Calculated properties

monoclinic Sc₂BiSbSe₆ (Cm, no. 8) | rVV10 | me*: 0.42 m_0
triclinic W₂SnS₄Se₂ (P1, no. 1), point defect As_{S} (site 4 of 4), site fraction 1/16 | r²SCAN+rVV10 | lattice parameter a: 3.364 angstrom | b: 6.485 angstrom | unit cell dimension c: 9.341 angstrom | volume change per atom: 1.747 %
rhombohedral chrome carbide (R3̄c, no. 167) | HSEsol | density of states within about 0.4 eV of the Fermi energy: 0.760 states/eV per atom
tetragonal LaSc₂Ga₂ (I4/mmm, no. 139), neutral point defect Ga_{La}, cell size N_atoms = 25 | r²SCAN+rVV10+SOC | density of states within about 0.4 eV of the Fermi energy: 0.965 states/eV per atom
hexagonal Sr₂PdCuAs₂ (P6̄m2, no. 187) | r²SCAN+rVV10 | cell volume per atom: 22.7 Å³ per atom
K3TiTa2O9 (P-3m1), neutral Ti-on-Ta antisite, 30-atom cell | r2SCAN | density of states within about 0.4 eV of the Fermi energy: 0.442 states/eV per atom
triclinic LaAu₁₀Ag₂ (P1̄, no. 2), neutral point defect Laᵢ, relative to the pure elements, supercell of 26 atoms | PBEsol | formation enthalpy: 1.60 eV
GaAlBi2 (R3m) | HSE06 | density of states within about 0.4 eV of the Fermi energy: 0.050 states/eV per atom
orthorhombic InAu₃Sn (Pmmn, no. 59) | r2SCAN | density of states within about 0.4 eV of the Fermi energy: 0.361 states/eV per atom
orthorhombic NbRh (Pmma, no. 51), point defect Au_{Rh} (site 1 of 2), site fraction 1/12 | rev-vdW-DF2 (remark: doubtful: it includes the strain energy of another functional's geometry) | substitutional energy: 0.37 eV
Cd4HgZn2S7 (Cm), P substituting for S (site 3 of 7), 1 in 21 | HSE06 | calculated widest DOS gap near the Fermi level EF: 1.832 eV | calculated HOMO-LUMO gap: 0.000 eV
rhombohedral Al₃Ga₃PAs₅ (R3, no. 146) | GFN1-xTB (tight binding) | cell volume per atom: 22.6 Å³ per atom
orthorhombic CuAgZnBr₄ (P222, no. 16) | BLYP | bulk modulus K: 22 GPa
tetragonal K₂CdGeS₄ (I4̄2m, no. 121) | HSE06 | theoretical density: 3.226 g/cc | avg. NN distance rNN: 2.533 angstrom | lattice parameter a: 7.801 angstrom | unit cell dimension c: 6.621 angstrom | average distance from S to its 2 nearest neighbors: 2.410 angstrom
vanadium aluminum carbide MAX phase (P6₃/mmc, no. 194), point defect Bi_{V}, site fraction 1/16 | r2SCAN | substitutional energy: 6.67 eV
monoclinic Na₂GaF₅ (C2/m, no. 12) | HSE06+BSE | lowest direct exciton binding energy: 1.932 eV | E_opt (first bright exciton): 6.207 eV | n at 589 nm including e–h interaction: 1.427
monoclinic CaZnP (C2/m, no. 12), (110) facet, 11.2 Å thick film | AM05 (remark: doubtful: it includes the strain energy of another functional's geometry) | surface energy γ: 1.24 J m⁻²
ScHfIrCu (F-43m), (110) surface, 4.5 Å film | r²SCAN+D3(BJ) | density of states within about 0.2 eV of the Fermi energy: 0.908 states/eV per atom
monoclinic Ba₅SrS₄O₂ (C2/m, no. 12) | HSE06 | directional harmonic mean hole mass ⟨1/mh*⟩⁻¹: 0.670 m_0
hexagonal YNi₂Ga (P6₃/mmc, no. 194), neutral point defect Cᵢ, cell size N_atoms = 32 | WC | density of states within about 0.4 eV of the Fermi energy: 0.613 states/eV per atom
CaScSe2 (P4/nmm), (100) surface, 4.0 Å film | r2SCAN | density of states within about 0.2 eV of the Fermi energy: 0.524 states/eV per atom
orthorhombic Bi₂Sb₂SeTe₅ (Imm2, no. 44) | r2SCAN | average distance from Bi to its 6 nearest neighbors: 3.155 angstrom
hexagonal Nb₂Cu₃Al (P6₃/mmc, no. 194), (101̄0) facet, 4.3 Å thick film | PBEsol (remark: doubtful: a missing or small moment may come from starting with too little spin, or none) | largest atomic spin magnetic moment: 0.000 μB
hexagonal La₃Pt₂CuIn₃ (P6̄2m, no. 189) | HISS | calculated band gap: 0.00 eV